{"formula": "amorphous HfO2 with 6.7 OH per nm²", "case": "reaction O-H* + HfCl4 → O-HfCl3* + HCl at a full inhibitor layer of benzoic acid (bound by PhCOOH + OH* → C7H5O2* + H2O; 5.0 per nm²), 1.19 nm² cell, gas at 10 Pa", "xc": "transition-state theory on optB88-vdW//r2SCAN+rVV10", "remark": "not checked against measurements; from a constrained structure, not a true saddle; one patch of a glass that a learned potential made; the final products' energy is unknown; with estimated vibrations", "log10 of the net rate per site in s⁻¹, ignoring competing reactions (150 °C)": -44.8, "log10 of the net rate per site in s⁻¹, ignoring competing reactions (250 °C)": -36.5, "log10 of the net rate per site in s⁻¹, ignoring competing reactions (350 °C)": -30.8}